First-principles data

- SiC (P6_3mc), two-layer Shockley-type stacking fault with the Zhdanov sequence (6,2) on (0001), n-type 4H, Zhdanov symbol counted toward the Si-face, n = 10×10²⁰ cm⁻³ free carriers: r2SCAN expansion normal to the fault -0.023 Å
- ZnS (F-43m), embedded four-layer slab with hexagonal stacking on (111), upper and lower faces combined: r2SCAN expansion normal to the fault 0.037 Å, step in an electron's potential energy across the fault (going towards the cation face) 0.044 eV